First-principles data

Sn4GeSi7 (space group Cm, monoclinic) was studied in r2SCAN, where its D(E) averaged from about 0.4 eV below to about 0.4 eV above EF equals 0.059 states/eV per atom.

Lead replacing zinc (Pb_Zn) in tetragonal ZnV2O4 (1-in-4 replacement) was studied in PBEsol (remark: not the ground state), where its D(E) averaged from about 0.4 eV below to about 0.4 eV above EF equals 0.568 states/eV per atom, its spin polarization near the Fermi level equals 77.94 %, its total magnetization of the cell equals 15.82 μB and its largest atomic spin magnetic moment equals 1.641 μB.

Within r2SCAN, a neutral interstitial carbon atom (C_i) in HfRh2Zn (space group P4/mmm, tetragonal) (relative to the pure elements, supercell of 32 atoms) is found to have an energy of formation of 3.13 eV.

Within HSE06, lithium replacing magnesium (LiMg) in MgZn4S4Se (space group Imm2, orthorhombic) (1-in-5 replacement) is found to have a computed largest spacing between adjacent energy levels near the Fermi level of 3.092 eV and a computed highest occupied to lowest unoccupied eigenvalue gap of 0.000 eV.

Within PBEsol, the (100) SrNiSi3 surface (space group I4mm, tetragonal) (12.4 Å thick film) is found to have an E_vac − EF of 3.77 eV.

Within PBEsol, the (100) TbPd2Ge2 surface (space group I4/mmm, tetragonal) (8.4 Å thick film) is found to have a net magnetic moment μ of 1.18 μB per atom.

BaSrAgB2S6 (space group Cm, monoclinic) was studied in PBEsol, where its 589 nm reflectivity equals 14.30 %, its real refractive index (589 nm) equals 2.184, its extinction coefficient at 589 nm equals 0.235, its real refractive index (193 nm) equals 2.154 and its extinction coefficient at 193 nm equals 1.626.

the (100) SrScPt2Zn surface (space group I-4m2, tetragonal) (6.3 Å thick film) was studied in PBEsol, where its D(E) averaged from about 0.2 eV below to about 0.2 eV above EF equals 0.496 states/eV per atom.

A neutral missing palladium atom (VPd) (site 2 of 3) in La2Pd4InGe3 (space group P-4m2, tetragonal) (30-atom simulation cell) was studied in HSE06, where its D(E) averaged from about 0.4 eV below to about 0.4 eV above EF equals 0.465 states/eV per atom.

GaAlTeSe (space group P3m1, trigonal) was studied in r2SCAN+D3(BJ), where its computed largest spacing between adjacent energy levels near the Fermi level equals 1.020 eV and its computed highest occupied to lowest unoccupied eigenvalue gap equals 1.020 eV.

Hf2ZrN (space group Cmmm, orthorhombic) was studied in PBEsol, where its softest optical mode frequency at q = 0 (negative if unstable) equals 119.6 1/cm.

Within r2SCAN, Sn2SSe2Te (space group Imm2, orthorhombic) (remark: without LO-TO splitting) is found to have a highest optical phonon frequency at Γ of 282 1/cm.